First-principles data

r²SCAN+rVV10 predicts that Cs₂CeNp₂S₆ (C2/m) has a formation energy from the elements of -2.0 eV/atom.
r2SCAN predicts that Zr₂IrZn (Amm2) has a modulus of rigidity of 53.0 GPa, a Young's modulus E of 142 GPa, a transverse contraction ratio of 0.34, a ρ of 9.80 g/cm^3, a modulus of hydrostatic compression of 148 GPa and a universal elastic anisotropy index of 1.8.
r²SCAN+U gives AlTiV₂O₆ (R3) an ab-plane hole mass of 7.2 m₀ and a m*_h,∥c of 41 m₀.
r²SCAN+rVV10 shifted to the HSE06 gap gives C5H16NO5P (P-1) a threshold energy for direct absorption of 1 per micrometer of 7.77 eV, a calculated excess of the optical onset over the energy gap of 0.63 eV, a threshold energy for direct absorption of 10 per micrometer of 9.09 eV, an α_dir(589 nm) of 0.00 per μm and a photovoltaic efficiency limit of a 0.5 μm film from direct optical transitions of 0.0 %.
HSE06 gives FeF₂ (Pbca) a calculated minimum vertical gap between the valence and conduction bands of 3.71 eV.
r2SCAN gives AlTaO4 (I41/a) a formation energy from the elements of -3.2 eV/atom.
r2SCAN predicts that LaCo₃CuC (P6/mmm) has a shortest Co–C bond length of 1.96 Å, a shortest Co–Cu bond length of 2.53 Å, a shortest La–Co bond length of 2.86 Å and a shortest La–Cu bond length of 2.96 Å.
r2SCAN predicts that VMoNi₂ (P4/mmm) has a V-site V_zz of 1.91 ×10²¹ V/m², a V-site field-gradient asymmetry parameter of 0.00, an abs(C_Q) for V of 2.41 MHz, a highest NQR transition frequency for V of 0.516 MHz, a Mo-site V_zz of -0.97 ×10²¹ V/m² and a Mo-site field-gradient asymmetry parameter of 0.00.
r2SCAN gives CaCu₂In₂ (C2/m) an imaginary part of the dielectric constant due to interband transitions at 3 eV of 11 and an imaginary part of the dielectric constant due to interband transitions at 5 eV of 5.0.
r2SCAN predicts that Zr₂RuZn (P4/mmm) has an imaginary part of the dielectric constant due to interband transitions at 3 eV of 13 and an imaginary part of the dielectric constant due to interband transitions at 5 eV of 10.
r2SCAN predicts that Ti4RhGa3 (P4/mmm) has a ρλ figure of merit along the worst transport axis of 15.7 ×10⁻¹⁶ Ω m² and a spin polarization of the current of 8 %.
r2SCAN gives Co8FeS8 (Fm-3m) a cobalt site moment of 0.14 Bohr magnetons and an iron site moment of -0.17 Bohr magnetons.